Relaxed structures from a DFT study of P on B's site at the As core of the 30° Shockley partial in BAs (F-43m)

They can include metastable forms and reference structures, such as a clean host or a free molecule. Learned potentials proposed many of the starting structures, and made any amorphous part.

The defect in the dipole's cell (As288B287P, charge +2), relaxed in r2SCAN:
576
Lattice="18.0959 -16.6167 0.8433 17.1672 16.6167 -0.6945 0 0 13.5337" pbc="T T T"
As 10.557 7.961 -0.269
B 12.534 8.641 -0.168
B 24.26 8.634 -0.21
B 14.596 3.111 -0.053
As 14.536 5.182 -0.112
As 20.403 5.178 -0.091
B 16.491 5.868 -0.089
B 22.34 5.874 -0.136
As 16.47 7.939 -0.103
As 22.32 7.935 -0.146
B 18.425 8.624 -0.099
As 12.549 10.725 -0.147
As 18.426 10.694 -0.076
B 14.526 11.4 -0.085
B 20.378 11.377 -0.096
As 18.516 2.414 -0.017
B 20.45 3.111 -0.044
As 20.397 13.447 -0.042
As 14.572 13.476 -0.017
B 16.547 14.167 0.007
As 10.915 -0.405 0.149
As 16.67 -0.353 0.092
B 12.806 0.329 0.084
B 18.598 0.343 0.07
B 22.656 -2.404 0.224
B 10.941 -2.485 0.26
As 24.708 -5.839 0.376
B 9.051 -5.306 0.405
As 9.052 -3.286 0.4
As 26.688 -3.011 0.421
As 7.09 -5.941 0.499
B 26.683 -5.123 0.469
B 5.171 -2.489 0.603
As 5.207 -0.392 0.72
B 28.709 -2.371 0.774
B 3.33 0.346 0.821
As 34.771 -0.356 0.97
B 32.856 0.354 1.017
As 3.501 2.431 0.99
B 5.495 3.136 1.016
As 5.572 5.211 1.144
As 28.855 -0.293 1.155
B 29.115 3.185 1.296
As 29.139 5.233 1.324
B 7.554 5.89 1.278
As 9.733 2.312 1.371
B 25.254 5.911 1.445
B 9.57 8.676 1.385
As 27.182 2.523 1.488
As 11.577 5.184 1.489
As 23.324 5.193 1.542
As 13.525 7.952 1.54
As 25.241 7.958 1.452
As 21.439 2.422 1.648
B 11.654 3.107 1.573
B 23.363 3.128 1.584
As 17.477 5.176 1.612
B 13.544 5.874 1.561
B 19.423 5.865 1.601
As 19.4 7.932 1.589
B 15.49 8.633 1.584
B 21.346 8.618 1.558
As 15.497 10.708 1.609
As 21.342 10.68 1.577
B 17.461 11.393 1.626
As 8.082 -0.567 1.739
B 21.536 0.351 1.73
As 15.588 2.412 1.665
B 17.53 3.107 1.663
As 17.497 13.466 1.687
B 19.456 14.157 1.678
B 17.743 -13.47 1.841
As 13.758 -0.365 1.808
As 19.605 -0.348 1.763
As 25.399 -0.292 1.754
B 9.908 0.278 1.82
B 15.686 0.342 1.774
As 15.787 -14.172 1.853
As 17.792 -11.399 1.905
B 19.753 -10.707 1.92
As 19.774 -8.632 1.947
B 15.865 -7.944 1.946
As 15.852 -5.877 1.936
B 17.797 -5.183 1.923
As 17.755 -3.113 1.875
B 13.842 -2.436 1.891
B 19.699 -2.418 1.871
B 13.913 -10.698 1.958
As 13.92 -8.637 1.978
B 21.737 -7.942 1.988
As 21.735 -5.864 1.973
B 11.947 -5.215 1.994
B 23.697 -5.165 2.034
As 11.919 -3.149 1.955
As 23.667 -3.086 1.965
B 25.621 -2.354 2.022
As 25.688 -8.623 2.129
B 10.024 -7.983 2.079
As 10.017 -5.934 2.088
B 8.065 -2.573 2.084
As 27.68 -5.84 2.206
B 6.119 -5.26 2.214
B 27.169 0.571 2.175
As 6.126 -3.208 2.25
B 29.668 -5.187 2.376
B 6.306 0.268 2.397
As 29.708 -3.107 2.451
B 31.712 -2.438 2.526
As 2.377 -0.365 2.501
B 0.461 0.35 2.549
As 31.904 -0.353 2.695
As 6.316 2.327 2.712
B 30.027 0.351 2.776
As 30.08 2.454 2.928
As 8.579 5.349 3.047
B 28.169 5.921 3.037
B 26.21 3.287 3.14
As 26.209 5.289 3.133
As 10.565 7.988 3.118
P 8.546 3.009 3.157
B 10.597 5.883 3.154
B 22.347 5.873 3.246
As 22.324 7.934 3.237
B 12.545 8.65 3.219
B 24.268 8.624 3.173
As 12.548 10.735 3.241
As 12.648 2.395 3.316
As 24.328 2.458 3.28
B 14.593 3.108 3.334
B 20.457 3.109 3.338
As 14.536 5.18 3.274
As 20.408 5.177 3.292
B 16.491 5.868 3.295
As 16.47 7.94 3.28
B 18.426 8.625 3.284
As 18.429 10.696 3.306
B 14.526 11.404 3.304
B 20.384 11.38 3.287
As 20.412 13.451 3.341
B 18.62 0.344 3.448
B 24.364 0.369 3.393
As 18.523 2.414 3.365
As 14.566 13.479 3.374
B 16.54 14.168 3.397
As 18.688 -14.175 3.522
B 20.661 -13.471 3.545
As 16.688 -0.352 3.471
As 22.479 -0.334 3.461
B 12.754 0.327 3.49
B 14.847 -13.463 3.574
As 14.878 -11.395 3.629
As 20.721 -11.398 3.614
B 16.827 -10.704 3.608
As 16.84 -8.634 3.633
B 18.793 -7.943 3.636
As 18.783 -5.871 3.625
B 14.87 -5.191 3.628
B 20.737 -5.181 3.645
As 14.832 -3.123 3.583
As 20.695 -3.109 3.589
B 10.928 -2.469 3.649
B 16.766 -2.423 3.555
B 22.642 -2.404 3.612
As 10.827 -0.403 3.568
B 22.696 -10.711 3.673
As 11.005 -8.652 3.746
As 22.725 -8.627 3.697
B 12.945 -7.953 3.681
As 12.933 -5.892 3.674
B 24.698 -7.937 3.794
As 24.71 -5.84 3.761
B 9.028 -5.242 3.792
As 9.015 -3.175 3.793
As 26.703 -3.025 3.799
As 7.09 -5.937 3.884
B 26.689 -5.131 3.852
B 5.202 -2.494 3.992
B 27.23 0.566 3.999
B 28.738 -2.388 4.137
As 5.326 -0.412 4.111
B 3.404 0.336 4.184
As 34.747 -0.355 4.381
As 28.988 -0.316 4.417
B 32.826 0.353 4.431
As 3.522 2.426 4.386
B 5.518 3.118 4.467
As 5.583 5.202 4.528
B 29.134 3.194 4.646
As 27.214 2.514 4.718
As 29.145 5.238 4.697
B 7.562 5.886 4.728
B 9.569 8.675 4.781
As 11.575 5.181 4.895
As 23.322 5.195 4.935
B 13.544 5.871 4.946
B 25.252 5.914 4.857
As 13.525 7.95 4.927
As 25.24 7.96 4.855
B 21.345 8.617 4.941
As 25.526 -0.277 5.014
As 15.594 2.412 5.048
As 21.435 2.422 5.04
B 11.672 3.1 4.978
B 17.533 3.107 5.044
B 23.358 3.13 4.976
As 17.478 5.177 4.995
B 19.424 5.865 4.983
As 19.399 7.931 4.971
B 15.491 8.631 4.968
As 15.5 10.706 4.992
As 21.34 10.677 4.962
B 17.464 11.392 5.009
B 15.698 0.341 5.145
B 21.516 0.351 5.139
As 9.777 2.286 5.117
As 17.502 13.465 5.068
B 19.462 14.158 5.057
As 15.78 -14.172 5.246
B 17.74 -13.47 5.234
As 13.778 -0.365 5.176
As 19.593 -0.348 5.166
As 17.79 -11.398 5.291
B 13.917 -10.694 5.338
B 19.752 -10.705 5.308
As 19.774 -8.63 5.333
B 15.865 -7.943 5.33
As 15.851 -5.876 5.321
B 17.796 -5.183 5.308
As 11.924 -3.152 5.332
As 17.753 -3.113 5.261
As 23.681 -3.075 5.344
B 13.847 -2.437 5.269
B 19.695 -2.419 5.259
B 9.828 0.242 5.291
As 13.921 -8.635 5.361
B 21.739 -7.939 5.375
As 21.739 -5.86 5.357
B 11.949 -5.217 5.371
B 23.704 -5.159 5.418
B 25.646 -2.341 5.386
As 25.689 -8.625 5.529
B 10.024 -7.984 5.452
As 10.019 -5.937 5.451
As 27.677 -5.839 5.596
B 6.115 -5.266 5.604
B 8.046 -2.571 5.552
As 6.117 -3.219 5.654
B 29.662 -5.181 5.768
As 29.695 -3.096 5.847
B 6.239 0.328 5.847
B 31.693 -2.431 5.919
As 8.038 -0.572 5.931
As 2.408 -0.365 5.865
B 0.493 0.351 5.915
As 31.806 -0.34 6.11
B 29.856 0.385 6.199
As 6.526 2.388 6.152
As 30.03 2.466 6.318
B 28.175 5.909 6.418
B 8.559 3.047 6.524
B 26.271 3.116 6.512
As 8.582 5.154 6.45
As 26.243 5.199 6.51
B 10.561 5.864 6.544
As 10.558 7.962 6.505
B 22.34 5.874 6.631
As 22.32 7.934 6.621
B 12.535 8.642 6.602
B 24.26 8.633 6.557
As 12.549 10.726 6.621
B 24.514 0.382 6.741
As 12.669 2.397 6.722
As 24.351 2.441 6.655
B 14.608 3.111 6.721
B 20.45 3.111 6.723
As 14.538 5.182 6.66
As 20.403 5.178 6.676
B 16.493 5.869 6.678
As 16.471 7.941 6.665
B 18.426 8.625 6.669
As 18.427 10.696 6.691
B 14.527 11.401 6.683
B 20.38 11.38 6.672
As 20.402 13.451 6.727
As 22.561 -0.334 6.821
B 18.599 0.343 6.837
As 18.517 2.414 6.751
As 14.572 13.476 6.75
B 16.547 14.168 6.775
As 18.701 -14.176 6.904
B 20.671 -13.473 6.934
B 16.761 -2.423 6.94
As 16.671 -0.353 6.86
B 12.815 0.325 6.856
B 14.823 -13.469 6.962
As 14.87 -11.398 7.014
As 20.728 -11.4 6.995
B 16.823 -10.706 6.993
As 16.839 -8.635 7.017
B 18.793 -7.942 7.02
As 18.785 -5.87 7.008
B 14.866 -5.191 7.012
B 20.74 -5.178 7.028
As 14.827 -3.123 6.969
As 20.702 -3.104 6.971
B 10.948 -2.492 7.036
B 22.656 -2.404 6.992
As 10.932 -0.417 6.957
B 22.704 -10.718 7.061
As 10.999 -8.652 7.13
As 22.728 -8.632 7.082
B 12.942 -7.955 7.065
As 12.928 -5.893 7.058
As 24.708 -5.84 7.148
B 24.698 -7.936 7.189
B 9.053 -5.309 7.172
B 26.683 -5.123 7.24
As 9.056 -3.291 7.171
As 26.688 -3.011 7.189
As 7.091 -5.942 7.268
B 5.177 -2.479 7.375
B 28.709 -2.371 7.542
As 5.226 -0.376 7.508
B 3.343 0.351 7.591
As 34.771 -0.355 7.738
B 32.856 0.354 7.785
As 3.541 2.435 7.77
B 5.548 3.118 7.84
As 28.854 -0.293 7.922
As 5.591 5.196 7.918
B 29.114 3.186 8.063
As 29.138 5.234 8.091
B 7.575 5.865 8.087
B 25.254 5.91 8.211
As 25.241 7.957 8.219
B 9.567 8.669 8.159
As 9.665 2.359 8.301
As 27.182 2.522 8.255
B 11.621 3.098 8.347
As 11.573 5.177 8.27
As 23.324 5.193 8.309
B 13.538 5.872 8.33
As 13.522 7.95 8.31
B 21.346 8.619 8.325
As 21.343 10.68 8.344
As 15.591 2.412 8.44
As 21.439 2.422 8.415
B 17.532 3.107 8.432
B 23.364 3.128 8.351
As 17.477 5.176 8.381
B 19.423 5.865 8.368
As 19.4 7.932 8.356
B 15.488 8.633 8.352
As 15.497 10.708 8.376
B 17.46 11.393 8.393
B 19.456 14.16 8.444
As 8.094 -0.571 8.527
As 19.605 -0.347 8.531
As 25.399 -0.292 8.521
B 15.689 0.342 8.544
B 21.536 0.351 8.497
As 17.498 13.467 8.454
As 15.788 -14.172 8.621
B 17.744 -13.47 8.611
As 17.755 -3.113 8.643
B 19.699 -2.418 8.639
As 13.762 -0.367 8.583
B 9.907 0.302 8.592
As 17.793 -11.399 8.672
B 13.913 -10.698 8.725
B 19.755 -10.707 8.69
As 13.919 -8.637 8.744
As 19.775 -8.632 8.715
B 15.864 -7.943 8.713
As 15.852 -5.877 8.703
As 21.735 -5.865 8.74
B 17.797 -5.183 8.69
As 11.923 -3.155 8.729
As 23.667 -3.086 8.733
B 13.844 -2.438 8.66
B 10.024 -7.984 8.847
B 21.738 -7.943 8.758
B 11.948 -5.219 8.763
B 23.697 -5.165 8.804
B 25.621 -2.354 8.79
As 25.694 -8.65 8.907
As 10.018 -5.936 8.856
B 8.07 -2.577 8.851
B 27.168 0.571 8.942
As 27.679 -5.847 8.976
B 6.119 -5.259 8.982
As 6.129 -3.207 9.018
B 29.667 -5.189 9.145
As 29.707 -3.109 9.218
B 6.346 0.315 9.175
B 31.711 -2.438 9.293
As 2.381 -0.362 9.266
B 0.464 0.351 9.315
As 31.903 -0.353 9.462
B 30.027 0.351 9.543
As 6.55 2.385 9.524
As 30.079 2.454 9.695
As 8.579 5.147 9.822
B 28.169 5.921 9.804
B 8.566 3.038 9.865
B 26.21 3.286 9.907
As 26.209 5.289 9.9
B 10.556 5.861 9.92
As 10.556 7.959 9.886
B 24.268 8.623 9.94
As 24.328 2.458 10.047
As 14.532 5.179 10.041
B 22.347 5.873 10.013
As 16.469 7.939 10.047
As 22.324 7.934 10.004
B 12.532 8.642 9.986
As 12.545 10.728 10.007
As 12.633 2.401 10.084
As 18.524 2.414 10.134
B 14.584 3.107 10.103
B 20.458 3.109 10.105
As 20.408 5.177 10.059
B 16.489 5.868 10.062
B 18.425 8.626 10.051
As 18.429 10.697 10.073
B 14.523 11.402 10.071
B 20.384 11.383 10.053
As 14.565 13.477 10.141
As 20.415 13.455 10.105
As 16.689 -0.352 10.24
As 22.479 -0.334 10.228
B 18.62 0.344 10.216
B 24.363 0.37 10.159
B 16.539 14.168 10.163
As 18.697 -14.175 10.288
B 14.846 -13.463 10.34
B 20.672 -13.473 10.31
B 16.767 -2.423 10.323
As 10.819 -0.401 10.334
B 12.748 0.332 10.257
As 14.878 -11.395 10.395
As 20.727 -11.4 10.379
B 16.827 -10.703 10.375
B 22.703 -10.716 10.439
As 16.84 -8.634 10.4
B 12.945 -7.953 10.449
B 18.793 -7.942 10.402
As 12.934 -5.894 10.442
As 18.783 -5.871 10.391
B 14.871 -5.192 10.396
B 20.736 -5.18 10.412
As 14.833 -3.125 10.352
As 20.695 -3.109 10.356
B 10.929 -2.466 10.418
B 22.641 -2.403 10.378
As 11.005 -8.652 10.514
As 22.729 -8.632 10.463
As 24.712 -5.847 10.528
B 24.702 -7.944 10.561
B 9.029 -5.244 10.56
B 26.689 -5.132 10.619
As 9.017 -3.178 10.56
As 26.703 -3.027 10.566
As 7.09 -5.938 10.65
B 5.204 -2.483 10.754
B 27.23 0.566 10.766
B 28.737 -2.389 10.904
As 5.335 -0.396 10.86
B 3.409 0.341 10.945
As 34.746 -0.355 11.145
As 3.549 2.428 11.139
As 28.987 -0.317 11.184
B 32.826 0.353 11.197
B 5.545 3.113 11.202
As 5.592 5.195 11.293
B 29.134 3.194 11.413
As 27.214 2.514 11.485
As 29.145 5.238 11.464
B 7.573 5.866 11.457
B 9.565 8.67 11.541
As 9.626 2.354 11.643
As 11.565 5.171 11.647
B 25.252 5.914 11.624
As 25.24 7.96 11.622
B 11.6 3.09 11.721
B 23.358 3.13 11.743
As 23.322 5.195 11.702
B 13.533 5.867 11.711
B 19.423 5.865 11.75
As 13.521 7.946 11.691
As 19.399 7.931 11.738
B 15.488 8.63 11.734
B 21.344 8.616 11.708
As 21.339 10.677 11.728
As 25.526 -0.277 11.78
As 15.59 2.413 11.812
As 21.435 2.422 11.807
B 17.531 3.107 11.811
As 17.477 5.176 11.761
As 15.498 10.704 11.758
B 17.462 11.391 11.775
As 17.501 13.464 11.833
B 19.461 14.157 11.821
As 13.774 -0.364 11.94
As 19.593 -0.348 11.934
B 15.695 0.342 11.912
B 21.517 0.351 11.907
As 15.78 -14.173 12.011
B 17.74 -13.47 11.995
As 17.754 -3.113 12.028
B 13.846 -2.435 12.036
B 19.696 -2.419 12.026
B 9.795 0.298 12.017
As 17.79 -11.398 12.056
B 13.917 -10.695 12.105
B 19.752 -10.704 12.07
As 13.921 -8.635 12.128
As 19.774 -8.629 12.098
B 15.865 -7.943 12.097
B 21.739 -7.939 12.137
As 15.851 -5.876 12.088
As 21.739 -5.86 12.122
B 11.949 -5.217 12.139
B 17.796 -5.183 12.075
As 11.923 -3.152 12.097
As 23.681 -3.075 12.11
B 10.024 -7.984 12.22
As 10.019 -5.937 12.219
B 23.704 -5.159 12.181
B 25.646 -2.341 12.152
As 25.693 -8.65 12.284
B 8.042 -2.568 12.315
As 27.676 -5.845 12.361
B 6.114 -5.266 12.368
As 6.115 -3.218 12.414
B 29.66 -5.183 12.533
As 29.694 -3.098 12.613
As 2.405 -0.366 12.622
B 6.228 0.328 12.61
B 31.692 -2.432 12.685
As 8.031 -0.564 12.669
B 0.491 0.351 12.679
As 31.806 -0.34 12.876
As 6.511 2.392 12.904
B 29.857 0.384 12.965
As 30.03 2.466 13.085
B 8.538 3.054 13.205
As 8.575 5.157 13.196
B 28.175 5.909 13.185
B 26.271 3.116 13.279
As 26.243 5.199 13.277
B 10.556 5.863 13.299
As 12.651 2.401 13.447
As 24.351 2.441 13.422
B 24.514 0.382 13.507
As 22.561 -0.334 13.588
As 18.698 -14.176 13.665
B 14.823 -13.469 13.727
B 20.667 -13.471 13.674
As 14.826 -3.123 13.735
As 20.702 -3.104 13.737
B 16.76 -2.423 13.707
As 14.87 -11.398 13.78
As 20.725 -11.398 13.757
B 16.823 -10.706 13.759
B 22.7 -10.712 13.811
As 16.839 -8.635 13.783
As 22.726 -8.628 13.843
B 12.942 -7.955 13.833
B 18.793 -7.942 13.786
As 12.927 -5.893 13.825
As 18.785 -5.87 13.774
B 14.866 -5.191 13.779
B 20.74 -5.178 13.794
As 10.999 -8.652 13.897
B 24.697 -7.936 13.933
